Calculated properties

CoPd₅ [No. 155], at 12 gigapascals
functional: PBEsol+DMFT
largest paramagnetic-state d-shell local moment at long times: 1.880 μ_B
highest instantaneous on-site magnetic moment of the d electrons: 2.025 μ_B

Mg₃Cu₂O₅ [No. 71]
functional: PBEsol+DMFT
largest paramagnetic-state d-shell local moment at long times: 0.718 μ_B
highest instantaneous on-site magnetic moment of the d electrons: 0.896 μ_B

NbAg2 [P6/mmm], +2.25% shear strain between [0001] and [1-100]
functional: PBEsol+DMFT
largest paramagnetic-state d-shell local moment at long times: 0.152 μ_B
highest instantaneous on-site magnetic moment of the d electrons: 1.803 μ_B
quasiparticle mass enhancement: 1.153

CrRhNi₆ [No. 69]
functional: PBEsol+DMFT
largest paramagnetic-state d-shell local moment at long times: 1.351 μ_B
highest instantaneous on-site magnetic moment of the d electrons: 2.502 μ_B
quasiparticle mass enhancement: 1.883

Na₂AgRhCl₆ [No. 225]
functional: PBEsol+DMFT
largest paramagnetic-state d-shell local moment at long times: 0.033 μ_B
highest instantaneous on-site magnetic moment of the d electrons: 1.099 μ_B

CoMn₃ [No. 129]
functional: PBEsol+DMFT
largest paramagnetic-state d-shell local moment at long times: 0.649 μ_B
highest instantaneous on-site magnetic moment of the d electrons: 2.146 μ_B
quasiparticle mass enhancement: 1.733

Zr₂V₂S₇Se [No. 8]
functional: PBEsol+DMFT
largest paramagnetic-state d-shell local moment at long times: 0.969 μ_B
highest instantaneous on-site magnetic moment of the d electrons: 1.930 μ_B
quasiparticle mass enhancement: 1.909

TiMoAs₂ [No. 26]
functional: PBEsol+DMFT
largest paramagnetic-state d-shell local moment at long times: 0.068 μ_B
highest instantaneous on-site magnetic moment of the d electrons: 1.747 μ_B
quasiparticle mass enhancement: 1.135

MgCu₂TiS₄ [No. 82]
functional: PBEsol+DMFT
largest paramagnetic-state d-shell local moment at long times: 0.000 μ_B
highest instantaneous on-site magnetic moment of the d electrons: 1.475 μ_B

Cr₂Co₃Cu [No. 123]
functional: PBEsol+DMFT
largest paramagnetic-state d-shell local moment at long times: 0.352 μ_B
highest instantaneous on-site magnetic moment of the d electrons: 2.011 μ_B
quasiparticle mass enhancement: 1.503

niobium monosulfide [No. 187], +1.5% axial strain along [11̄00] at fixed cross-section
functional: PBEsol+DMFT
largest paramagnetic-state d-shell local moment at long times: 0.135 μ_B
highest instantaneous on-site magnetic moment of the d electrons: 1.721 μ_B
quasiparticle mass enhancement: 1.124

MnCoPd₂Ge₈ [No. 107]
functional: PBEsol+DMFT
remark: not the ground state
largest paramagnetic-state d-shell local moment at long times: 2.552 μ_B
highest instantaneous on-site magnetic moment of the d electrons: 2.966 μ_B